1. gaseous BCl2(NiPr2), name: dichloro(diisopropylamino)borane: binary-encounter-Bethe (BEB) theory on G0W0 levels//ωB97X-D3(BJ) (remark: not checked against measurements) 10 eV total electron ionisation (EI) cross-section 0.0553 Å², 12 eV total electron ionisation (EI) cross-section 0.527 Å², 15 eV total electron ionisation (EI) cross-section 3.19 Å², 20 eV total electron ionisation (EI) cross-section 9.63 Å², 30 eV total electron ionisation (EI) cross-section 18.9 Å², 50 eV total electron ionisation (EI) cross-section 26.5 Å²